{"compound": "MnCs2F5", "space_group": "No. 107", "method": "r²SCAN+U", "ρ_calc [g/cm^3]": 3.86, "E_compound − E_competing phases [meV per atom]": 73}
{"compound": "Mn3AsBr3", "space_group": "Pm-3m", "method": "r²SCAN+U", "ρ_calc [g/cm^3]": 4.81}